First-principles data

[rev-vdW-DF2//r2SCAN+rVV10] a-Si₃N₄ surface bearing 4.3 NH₂ groups and 4.3 NH groups per nm², reaction [C6H5O]* + MoCl5 → Cl* + [C6H5O]MoCl4 at a full inhibitor layer of phenol (bound by phenol → C6H5O* + H*; 1.7 per nm²), less one molecule per cell,, cell footprint 1.16 nm² (remark: not checked against measurements; its edge-sharing tetrahedra may be unusually reactive; one patch of a glass that a learned potential made; the slab has a lower form): reaction energy (from the separated reactants to the adsorbed products) = -0.85 eV, reaction energy (from the separated reactants to the separated products) = -0.08 eV
[transition-state theory on optB88-vdW//r2SCAN+rVV10] pristine TiN(100), reaction [C6H5N]H* + AlHMe2 → [C6H5N]AlHMe* + CH4 (AlHMe2 = hydridodimethylaluminium) at a full inhibitor layer of aniline (bound by aniline → C6H6N* + ½ H2; 4.5 per nm²), surface cell area 1.78 nm², p = 10 Pa (remark: not checked against measurements; from a constrained structure, not a true saddle; the top may be a constrained point on the way into the layer; with estimated vibrations): log10 of the rate constant of the reaction from the adsorbed state in s⁻¹ (250 °C) = 0.7, log10 of the reverse rate constant in s⁻¹ (250 °C) = -3.4, log10 of the reaction probability per collision (250 °C) = -13.2
[optB88-vdW//r2SCAN+rVV10] pristine W(110), reaction [C4H9S]* + HfCp2Cl2 → Cl* + [C4H9S]Hf(C5H5)2Cl (HfCp2Cl2 = dichlorobis(cyclopentadienyl)hafnium) at a full inhibitor layer of butanethiol (bound by BuSH → C4H9S* + ½ H2; 6.1 per nm²), less one molecule per cell,, cell footprint 1.48 nm² (remark: not checked against measurements; from a constrained structure, not a true saddle; the reference layer relaxed to a lower form): transition-state energy (relative to the separated reactants) = 4.38 eV, activation barrier (from the adsorbed state) = 5.21 eV
[ωB97M-V//r2SCAN+rVV10] H-passivated 4H-SiC(0001) with one H atom per top-layer Si, reaction Si-H* + HfCp(NMe2)3 → Si-Hf(C5H5)(NMe2)2* + HNMe2 (HfCp(NMe2)3 = (cyclopentadienyl)tris(dimethylamido)hafnium), cell footprint 0.98 nm² (remark: r2SCAN+rVV10 missed its lab check on barriers; from a constrained structure, not a true saddle; on the hexagonally stacked one of this polytype's two terraces): activation barrier (from the adsorbed state) = 1.78 eV, transition-state energy (relative to the separated reactants) = 1.01 eV
[transition-state theory on r2SCAN+rVV10] amorphous SiO₂ with Si-bound CH₃ groups at an areal density of 4.1 nm⁻², reaction Hf(NEtMe)4 → Hf(NEtMe)3* + NEtMe* (opening one of the surface's Si-O bonds; Hf(NEtMe)4 = tetrakis(ethylmethylamido)hafnium), surface cell area 1.45 nm², p = 10 Pa (remark: this method missed its lab check on sticking probabilities; a lower path may exist; may include the release of crowding strain; one patch of a glass that a learned potential made; the saddle covers only part of the step; the slab may have a lower form): Arrhenius activation energy of the reaction from the adsorbed state (250 °C) = 1.68 eV, log10 of the prefactor of the reaction from the adsorbed state in s⁻¹ (250 °C) = 7.2, log10 of the rate constant of the reaction from the adsorbed state in s⁻¹ (250 °C) = -9.0, log10 of the reverse rate constant in s⁻¹ (250 °C) = -3.2, log10 of the reaction probability per collision (250 °C) = -21.1
[ωB97M-V//r2SCAN+rVV10] NH₂/H-terminated Si(100)-(2×1) (one of each per dimer, all NH₂ on the same side of the dimer row), reaction Si-H* + Hf(MeCp)2Me(OMe) → Si-Hf(MeCp)2(OMe)* + CH4 (Hf(MeCp)2Me(OMe) = methoxo(methyl)bis(methylcyclopentadienyl)hafnium), cell footprint 1.18 nm² (remark: not checked against measurements): reaction energy (from the separated reactants to the separated products) = -0.80 eV, reaction energy (from the separated reactants to the separated products, with the surface annealed) = -1.00 eV
[r2SCAN+rVV10] pristine Cu(100), reaction Ru(tmm)(CO)3 → Ru(tmm)(CO)2* + CO* (Ru(tmm)(CO)3 = tricarbonyl(trimethylenemethane)ruthenium), cell footprint 1.01 nm² (remark: not checked against measurements): reaction energy (from the separated reactants to the adsorbed products, with the surface annealed) = -2.16 eV
[rev-vdW-DF2//r2SCAN+rVV10] uncovered cubic TaN(100) in a distorted form, reaction C4H12NSi* + NH3 → C4H14N2Si + H* at a full inhibitor layer of bis(dimethylamino)dimethylsilane (bound by SiMe2(NMe2)2 → SiC4H12N* + C2H6N*; 1.3 per nm²), cell footprint 1.54 nm² (remark: r2SCAN+rVV10 missed its lab check on layers' densities and losses; a structure isn't fully relaxed; its electronic state is in doubt; the ideal slab's distortion is peculiar to this cell): reaction energy (from the separated reactants to the separated products) = 1.20 eV
[transition-state theory on rev-vdW-DF2//r2SCAN+rVV10] amorphous HfO₂ surface with an OH density of 6.7 nm⁻², HfCl4 adsorbed on a full inhibitor layer of dichlorodimethylsilane (bound by SiMe2Cl2 + H* → SiC2H6Cl* + HCl; 3.3 per nm²), less one molecule per cell,, surface cell area 1.19 nm², p = 10 Pa (remark: not checked against measurements; one patch of a glass that a learned potential made; with estimated vibrations): log10 of the equilibrium fractional coverage by the intact molecule, ignoring reactions (250 °C) = -5.5
[transition-state theory on rev-vdW-DF2//r2SCAN+rVV10] disordered RuO2 layer on Ru(0001), with 3.8 OH per nm² (a model of ruthenium's native oxide), bis(ethylcyclopentadienyl)ruthenium adsorbed on a full inhibitor layer of butanethiol (bound by BuSH + OH* → C4H9S* + H2O; 3.8 per nm²), 1.57 nm² cell, gas at 10 Pa (remark: not checked against measurements; its electronic state is in doubt; one patch of a glass that a learned potential made; with estimated vibrations): log10 of the equilibrium fractional coverage by the intact molecule, ignoring reactions (250 °C) = -9.4
[rev-vdW-DF2//r2SCAN+rVV10] amorphous Al₂O₃ surface with an OH density of 7.2 nm⁻² and chemisorbed O-Mo(PhEt)(PhEt·H)* formed when Mo(PhEt)2 reacts at O-H* with H transferred to one ethylbenzene ligand, reaction Mo(PhEt)(PhEt·H)* + H2 → MoH(PhEt)* + PhEt·H2, cell footprint 2.22 nm² (remark: not checked against measurements; a lower path may exist; a spin crossing wasn't calculated; a structure isn't fully relaxed; an unconfirmed saddle; its electronic state is in doubt; one patch of a glass that a learned potential made; the saddle may be that of another motion; the slab has a lower form): activation barrier (from the adsorbed state) = 1.36 eV, transition-state energy (relative to the separated reactants) = 1.30 eV
[transition-state theory on optB88-vdW//r2SCAN+rVV10] pristine Ir(111), HfCl4 adsorbed on a full inhibitor layer of butanethiol (bound by BuSH → C4H9S* + ½ H2; 5.7 per nm²), less one molecule per cell,, cell footprint 1.59 nm² (remark: not checked against measurements; with estimated vibrations): Arrhenius activation energy of molecular desorption (250 °C) = 0.76 eV, log10 of the rate constant of molecular desorption in s⁻¹ (150 °C) = 8.2, log10 of the rate constant of molecular desorption in s⁻¹ (250 °C) = 10.0, log10 of the rate constant of molecular desorption in s⁻¹ (350 °C) = 11.1